Calculations on rhombohedral LiCu3Se3 (R-3m) with DFT (r2SCAN) yield a volume per atom of 18.3 Å3/atom.